DFT results

CaCu3O12Sn4 (Im-3, No. 204)
functional: r²SCAN+U
lowest optical vibration at Γ: 88 cm⁻¹

Br5Hg2Rb (P21/m, No. 11)
functional: r²SCAN+rVV10
lowest optical vibration at Γ: 18 cm⁻¹
highest vibration at Γ, with the longitudinal shift: 253 cm⁻¹

VSb2O5 (Pnma)
functional: r²SCAN+U
lowest optical vibration at Γ: 28 cm⁻¹

FePO4 (Cmcm)
functional: r²SCAN+U
lowest optical vibration at Γ: 131 cm⁻¹

Gd6TeO12 (R-3)
functional: r²SCAN
lowest optical vibration at Γ: 89 cm⁻¹

chalcopyrite magnesium germanium arsenide
functional: r²SCAN+rVV10
lowest optical vibration at Γ: 74 cm⁻¹
highest vibration at Γ, with the longitudinal shift: 326 cm⁻¹
mean frequency of the polar vibrations: 272 cm⁻¹

BiMnO5V (P-1, No. 2)
functional: r²SCAN+U
lowest optical vibration at Γ: 61 cm⁻¹

Gd2O2Te (I4/mmm)
functional: r²SCAN
lowest optical vibration at Γ: 66 cm⁻¹

GeTe2 (P-3m1)
functional: optB86b-vdW
lowest optical vibration at Γ: 107 cm⁻¹
highest vibration at Γ, without the longitudinal shift: 157 cm⁻¹

Mn2VO5 (Pnma)
functional: r²SCAN+U
lowest optical vibration at Γ: 79 cm⁻¹

Fe9Ti7O24 (P1)
functional: r²SCAN+U
lowest optical vibration at Γ: 115 cm⁻¹

Ga2V4O11 (P-1)
functional: r²SCAN+U
lowest optical vibration at Γ: 122 cm⁻¹

CoMg2O8Ta2 (C2/c, No. 15)
functional: r²SCAN
lowest optical vibration at Γ: 82 cm⁻¹

S2Sb2Te (R3m, No. 160)
functional: r²SCAN+rVV10
lowest optical vibration at Γ: 35 cm⁻¹
highest vibration at Γ, with the longitudinal shift: 254 cm⁻¹
static permittivity across the layers: 16.73

ErNaO6Ti2 (Pmn21, No. 31)
functional: r²SCAN+rVV10
lowest optical vibration at Γ: 99 cm⁻¹
highest vibration at Γ, with the longitudinal shift: 821 cm⁻¹
mean frequency of the polar vibrations: 169 cm⁻¹

LuO3V perovskite
functional: r²SCAN+U
lowest optical vibration at Γ: 83 cm⁻¹

Cu2Ga2S3Te (C2, No. 5)
functional: r²SCAN+rVV10
lowest optical vibration at Γ: 71 cm⁻¹
highest vibration at Γ, with the longitudinal shift: 370 cm⁻¹
mean frequency of the polar vibrations: 232 cm⁻¹

CoTa2O6 (P42/mnm)
functional: r²SCAN+U
lowest optical vibration at Γ: 32 cm⁻¹

Li4Ni3Ti5O16 (Cm)
functional: r²SCAN+U
lowest optical vibration at Γ: 60 cm⁻¹

O32VZr15 (P1, No. 1)
functional: r²SCAN+U
lowest optical vibration at Γ: 86 cm⁻¹

Fe3Li4Mn3O16Sb2 (P1, No. 1)
functional: r²SCAN+U
lowest optical vibration at Γ: 104 cm⁻¹

ZnIn2Te4 (zinc indium telluride) (I-4, No. 82)
functional: r²SCAN+rVV10
lowest optical vibration at Γ: 51 cm⁻¹
highest vibration at Γ, with the longitudinal shift: 194 cm⁻¹
polar coupling factor 1/ε∞ − 1/ε0: 0.0287

manganese titanate-I
functional: r²SCAN+U
lowest optical vibration at Γ: 164 cm⁻¹

CoSb2O6 (P42/mnm)
functional: r²SCAN+U
lowest optical vibration at Γ: 108 cm⁻¹